* In2GaAlSe6 (indium gallium aluminum selenide) (No. 146): PET-OMat-S (machine-learned potential) volume 24.1 Å³/atom
* Ge4SSe2Te (Pm), neutral Ge vacancy (next to 2 Se and 1 Te), 32-atom cell: rSCAN calculated widest gap near the Fermi level 0.754 eV, calculated gap between filled and empty levels 0.000 eV
* InN (F-43m), neutral N vacancy, 32-atom cell: r²SCAN mean outward shift of the defect site's first shell of neighbours -0.040 Å, largest shift of a host atom 0.040 Å
* Li4Zn4As3P (No. 215): PBE+D3(BJ) mean electron mass 0.09 m_e